Within HSE06 on r2SCAN geometries, the metal atom (of those within 4 Å) whose 1s level changes most at interstitial H (charge +1) in non-crystalline In–Ga–Zn oxide with [In]:[Ga]:[Zn] = 1:2:1 (remark: such values missed their lab check; a learned potential made the glass; some sites include a lasting rearrangement of the glass) is found to have a greatest absolute value of e²qQ/h (C_Q) for ⁷¹Ga among 9 such sites occupied by gallium of 23.6 MHz, a 1σ spread in the absolute ⁷¹Ga quadrupole coupling constant C_Q across 9 sites where the atom is Ga of 3.8 MHz, an average absolute C_Q of ⁷¹Ga, 5 sites with 4 O neighbours of 20.3 MHz and an average absolute C_Q of ⁷¹Ga, 4 sites with 5 O neighbours of 16.9 MHz. The nearest metal to an H on metal at an O vacancy holding one H (charge +1) in non-crystalline In–Ga–Zn oxide with [In]:[Ga]:[Zn] = 1:4:1 was studied in LAK on r2SCAN geometries (remark: such values missed their lab check; a learned potential made the glass), where its mean absolute ⁷¹Ga quadrupolar coupling constant C_Q over 21 sites where that atom is Ga equals 21.2 MHz, its magnitude of the weakest ⁷¹Ga NMR quadrupolar coupling C_Q among 21 such Ga sites equals 11.0 MHz, its greatest absolute value of e²qQ/h (C_Q) for ⁷¹Ga among 21 such sites occupied by gallium equals 28.3 MHz, its 1σ spread in the absolute ⁷¹Ga quadrupole coupling constant C_Q across 21 sites where the atom is Ga equals 5.0 MHz, its mean magnitude of the ⁷¹Ga quadrupole coupling constant C_Q over the 14 sites bonded to 3 O and 1 H equals 22.4 MHz and its mean magnitude of the ⁷¹Ga quadrupole coupling constant C_Q over the 7 sites bonded to 4 O and 1 H equals 18.7 MHz. Within LAK on r2SCAN geometries, the nearest metal to an H on metal at an O vacancy holding two H (charge 0) in low-density a-InGaZnO4 (ρ = 4.75 g/cm³) (remark: such values missed their lab check; a learned potential made the glass; some sites include a lasting rearrangement of the glass) is found to have a greatest absolute value of e²qQ/h (C_Q) for ⁷¹Ga among 8 such sites occupied by gallium of 37.5 MHz and a 1σ spread in the absolute ⁷¹Ga quadrupole coupling constant C_Q across 8 sites where the atom is Ga of 10.8 MHz. The metal atom (of those within 4 Å) whose 1s level changes most at an O vacancy (charge +2) in amorphous GaZnO_x (Ga/Zn = 5/1) was studied in LAK on r2SCAN geometries (remark: such values missed their lab check; a learned potential made the glass; some sites include a lasting rearrangement of the glass), where its mean absolute ⁷¹Ga quadrupolar coupling constant C_Q over 28 sites where that atom is Ga equals 26.6 MHz, its magnitude of the weakest ⁷¹Ga NMR quadrupolar coupling C_Q among 28 such Ga sites equals 10.1 MHz, its greatest absolute value of e²qQ/h (C_Q) for ⁷¹Ga among 28 such sites occupied by gallium equals 59.4 MHz, its 1σ spread in the absolute ⁷¹Ga quadrupole coupling constant C_Q across 28 sites where the atom is Ga equals 12.4 MHz, its average absolute C_Q of ⁷¹Ga, 22 sites with 4 O neighbours equals 26.4 MHz and its average absolute C_Q of ⁷¹Ga, 5 sites with 5 O neighbours equals 20.9 MHz. The nearest metal to an H on metal at interstitial H (charge -1) in non-crystalline In–Ga–Zn oxide with [In]:[Ga]:[Zn] = 1:3:2 was studied in LAK on r2SCAN geometries (remark: such values missed their lab check; a learned potential made the glass; some sites include a lasting rearrangement of the glass; most sites probably have a lower form), where its mean absolute ⁷¹Ga quadrupolar coupling constant C_Q over 12 sites where that atom is Ga equals 20.1 MHz, its magnitude of the weakest ⁷¹Ga NMR quadrupolar coupling C_Q among 12 such Ga sites equals 7.2 MHz, its greatest absolute value of e²qQ/h (C_Q) for ⁷¹Ga among 12 such sites occupied by gallium equals 40.1 MHz, its 1σ spread in the absolute ⁷¹Ga quadrupole coupling constant C_Q across 12 sites where the atom is Ga equals 7.9 MHz, its mean magnitude of the ⁷¹Ga quadrupole coupling constant C_Q over the 5 sites bonded to 3 O and 1 H equals 20.5 MHz and its mean magnitude of the ⁷¹Ga quadrupole coupling constant C_Q over the 6 sites bonded to 4 O and 1 H equals 20.5 MHz. Within LAK on r2SCAN geometries, the metal atom (of those within 4 Å) whose 1s level changes most at an O vacancy (charge +2) in non-crystalline In–Ga–Zn oxide with [In]:[Ga]:[Zn] = 1:3:6 (remark: such values missed their lab check; a learned potential made the glass; most sites include a lasting rearrangement of the glass) is found to have a mean absolute ⁷¹Ga quadrupolar coupling constant C_Q over 7 sites where that atom is Ga of 29.8 MHz, a magnitude of the weakest ⁷¹Ga NMR quadrupolar coupling C_Q among 7 such Ga sites of 15.9 MHz, a greatest absolute value of e²qQ/h (C_Q) for ⁷¹Ga among 7 such sites occupied by gallium of 66.3 MHz and a 1σ spread in the absolute ⁷¹Ga quadrupole coupling constant C_Q across 7 sites where the atom is Ga of 17.1 MHz. Within HSE06 on r2SCAN geometries, a metal with a share of the trapped electrons at interstitial H (charge -1; with two electrons trapped on metals) in amorphous Ga-Zn oxide (Ga:Zn = 1:5) (remark: such values missed their lab check; a learned potential made the glass; some sites may ionize in a larger cell; most sites include a lasting rearrangement of the glass; most sites are probably less stable than at charge +1) is found to have a mean absolute ⁷¹Ga quadrupolar coupling constant C_Q over 11 sites where that atom is Ga of 23.6 MHz, a magnitude of the weakest ⁷¹Ga NMR quadrupolar coupling C_Q among 11 such Ga sites of 9.3 MHz, a greatest absolute value of e²qQ/h (C_Q) for ⁷¹Ga among 11 such sites occupied by gallium of 29.8 MHz and a 1σ spread in the absolute ⁷¹Ga quadrupole coupling constant C_Q across 11 sites where the atom is Ga of 5.7 MHz. A metal with a share of the trapped electrons at an O vacancy holding one H (charge -1; with two electrons trapped on metals) in non-crystalline In–Ga–Zn oxide with [In]:[Ga]:[Zn] = 1:1:4 was studied in r2SCAN (remark: such values missed their lab check; a learned potential made the glass; some sites may ionize in a larger cell; some sites include a lasting rearrangement of the glass; most sites are probably less stable than at charge +1), where its mean absolute ⁷¹Ga quadrupolar coupling constant C_Q over 7 sites where that atom is Ga equals 21.9 MHz, its magnitude of the weakest ⁷¹Ga NMR quadrupolar coupling C_Q among 7 such Ga sites equals 16.9 MHz, its greatest absolute value of e²qQ/h (C_Q) for ⁷¹Ga among 7 such sites occupied by gallium equals 29.6 MHz and its 1σ spread in the absolute ⁷¹Ga quadrupole coupling constant C_Q across 7 sites where the atom is Ga equals 4.6 MHz.